AtCs4O5 [I4], substitutional N on the O site (site 2 of 2), 1 in 15 by MS-PBEl (remark: doubtful: it includes the strain energy of another functional's geometry) → substitution energy 4.30 eV
Al3CuIr4 [Fmmm] by DFT (r2SCAN) (remark: doubtful) → density of states N(E) averaged over approximately EF ± 0.4 eV 0.360 states/eV per atom
Fe2PtAu [P4/mmm] by rMS-RPBEl → magnetization M 1.62 μB/atom
TiNi2Sn [Fm-3m], Ta substituting for Ti, 1 in 8 by DFT (PBEsol) → substitution energy 0.91 eV
ordered CsCl0.75Br0.25 [I4/mmm], (100)-oriented surface, 10.5 Å film by DFT (PBEsol) → ionization potential (IP) 5.61 eV
Pb7S5SeTe [Cm] by DFT (r2SCAN) → cell length a 7.450 angstrom, cell parameter along the b axis 4.301 angstrom, c-axis length 24.69 angstrom
ordered PtS0.75SeTe0.25 [P1], substitutional As on the S site (site 2 of 3), 1 in 6 by HSE06+D3(BJ) → calculated HOMO-LUMO energy gap ΔEHL 0.000 eV
Pt3Al [I4/mcm], Pb substituting for Pt (site 1 of 2), 1 in 24 by hybrid DFT (HSE06) → density of states N(E) averaged over approximately EF ± 0.4 eV 0.330 states/eV per atom